tetragonal Ta-Cu-Zn compound TaCu₂Zn₃ (space group P4/mmm)
functional: PET-MAD-S 1.6 (machine-learned potential)
lowest optical phonon at the zone centre (negative if imaginary): 95.20 cm⁻¹